DFT results

With PBEsol, we obtain for trigonal TlPbGaF6 (space group P3) a formation energy per atom of -2.3 eV per atom.